First-principles data

Compound; Symmetry; System; measured; Functional; Remark; Calculated energy band gap [eV]
Bi2O2S; Pnnm, orthorhombic; -; -; hybrid DFT (HSE06); -; 1.6
Mg2ZnO3; P4/nmm; +3% uniaxial strain along [100]; -; hybrid DFT (HSE06); -; 4.1
ordered CaSn0.5Si0.5As2; I-4, tetragonal; -; -; DFT (PBEsol); -; 0.8
BaPbS4Sr2; P2/m, monoclinic; -; -; DD-r2SCANH; -; 3.8
ordered Mg0.5Cd0.5Te; P-4m2, tetragonal; -; -; AM05; -; 1.5
GeS2; Ibam; -; GeS2 (amorphous): optical gap = 3.15 eV; DD-r2SCANH; -; 3.8
As2O2Se; I4/mmm, tetragonal; -; -; SCAN; -; 0.0
ordered ZnSn0.5Ge0.5P2; I-4, tetragonal; at the lattice parameters of Cd2SnGeP4; -; revPBE0; -; 1.8
Cd2SSe; R3m; -; -; hybrid DFT (HSE06); -; 1.6
Cu2ZnSnSe3Te; Cm; +1.2% biaxial strain in the (001) plane; -; HSEsol+SOC; doubtful; 0.3
CaPZn; C2/m, monoclinic; uniaxial [010] strain of +3%, laterally clamped; -; r2SCAN+rVV10; -; 0.9
InGa3AlN5; R3m; -; -; r2SCAN+D4+SOC; -; 1.2
F2HfO6P2; P-3m1, trigonal; -; -; HSE06+D3; -; 6.7
hcp Mg; -; -; band gap = 0 eV (hex, a metal, no gap); WC; -; 0.0
A15 Nb3Sn; -; -; band gap = 0 eV (A15, a metal, no gap); r2SCAN-L; -; 0.0
LaRhSi; P4/nmm, tetragonal; -; LaRhSi (cubic, P213): band gap = 0 eV (a metal, no gap); vdW-DF-cx; doubtful: it relaxed to a cell whose proportions differ from the given one's by over 8%; 0.0